First-principles data

| Formula | Symmetry | System | Method | Result | experiment |
|---|---|---|---|---|---|
| CdHCl₃ | P2₁ | - | r2SCAN+rVV10 | crystallographic density Dx 3.22 g cm⁻³; energy relative to competing phases 14 meV per atom; cohesive energy 2.62 eV per atom | - |
| Mo₂Nb₃Ti₄ | P-1 | - | r2SCAN | crystallographic density Dx 7.22 g cm⁻³; energy relative to competing phases 33 meV per atom; cohesive energy 5.51 eV per atom; DOS(EF) 1.18 per eV per atom | - |
| Zr3Mn2Ni4 | P-1 | (001) surface | the study of adsorption in BEEF-vdW (on RPBE's structures) | σ_BEEF-vdW(ΔE_ads(O)) 0.30 eV | - |
| Ge₃P₄ | P-43m | - | r2SCAN+rVV10 | bulk modulus B 66 GPa | - |
| TbTiO3 | Pnma | - | r2SCAN | ΔEf -3.55 eV per atom | - |
| MgAg₂GeO₄ | I-4 | - | HSE06 | calculated direct band gap 2.18 eV; calculated SOC-corrected band gap 1.92 eV | - |
| Mo₈ZnO₁₀ | I4₁md | (112) surface plane | r2SCAN+rVV10 | specific surface energy 2.14 J/m^2 | - |
| skutterudite Rh₂Ge₃Se₃ | - | - | r2SCAN+rVV10 | crystallographic density Dx 7.00 g cm⁻³; energy relative to competing phases -49 meV per atom; cohesive energy 4.55 eV per atom | RhGe1.5Se1.5 (alloy, skutterudite-type, ordered anions, R-3): density 7.03 g/cm³ (298 K, X-ray density) |